[r²SCAN] PdPt5Sn2 (Pbam, orthorhombic): average volume per atom = 16 Å^3/atom